Simulation summary

We ran transition-state theory on rev-vdW-DF2//r²SCAN+rVV10 on tetrakis(ethylmethylamido)hafnium adsorbed on a full inhibitor layer of trimethoxy(propyl)silane (bound by Si(nPr)(OMe)3 → SiC5H13O2* + CH2O* + ½ H2; 2.0 per nm²), less one molecule per cell, on bare W(110) slab (1.48 nm² periodic slab model) (remark: not checked against measurements; the reference layer relaxed to a lower form; with estimated vibrations) and found that its activation energy for molecular desorption from the Arrhenius equation at 250 °C is 1.06 eV, its log10 of the molecular desorption rate constant in s⁻¹ at 150 °C is 7.8, its log10 of the molecular desorption rate constant in s⁻¹ at 250 °C is 10.2 and its log10 of the molecular desorption rate constant in s⁻¹ at 350 °C is 11.8.